First-principles data

When the CH3C(C)C(CH2)(CH3)O* + O* → CH3C(C)C(CH)(CH3)O* + OH* step on the (0001) surface of Ru is calculated with rev-vdW-DF2 (remark: this method missed its lab check), the activation energy relative to the separately adsorbed reactants is 1.61 eV.
When the reaction NH* + O* → OH* + N* on Mo(111) is calculated with optB88-vdW//rev-vdW-DF2 (remark: the same calculation in rev-vdW-DF2 missed its lab check), the activation energy relative to the separately adsorbed reactants is 0.60 eV.